transition-state theory on r²SCAN+rVV10 gives tetrakis(dimethylamido)hafnium adsorbed on a full inhibitor layer of 3-hexyne (bound by hexyne + H* → C6H11*; 2.7 per nm²), less one molecule per cell, on amorphous WO3 surface bearing 4.1 OH groups per square nanometer, a model of the native oxide on W metal (in-plane cell area 1.46 nm²) (remark: not checked against measurements; one patch of a glass that a learned potential made; with estimated vibrations) a Arrhenius activation energy of molecular desorption (250 °C) of 0.85 eV, a log10 of the prefactor of molecular desorption in s⁻¹ (250 °C) of 19.1, a log10 of the rate constant of molecular desorption in s⁻¹ (150 °C) of 9.0, a log10 of the rate constant of molecular desorption in s⁻¹ (250 °C) of 10.9 and a log10 of the rate constant of molecular desorption in s⁻¹ (350 °C) of 12.2.